r²SCAN gives boundary diffusion of B along the commensurate (coincidence) Ir(111)/3C-SiC(111) interface, Si termination (4:3 supercell match, relative rotation 30°, with the strain (1.9% and 1.9%) applied to SiC) (remark: this method missed its lab check; an idealized interface) an energy change on segregation from the lowest-energy site in bulk Ir (negative if energetically favourable) of -1.20 eV.
r²SCAN predicts that GB diffusion of O in fcc Ir, Σ9 (114)[1-10] symmetric tilt boundary (remark: this method missed its lab check) has an energy change on segregation from the lowest-energy site in bulk Ir (negative if energetically favourable) of -1.52 eV.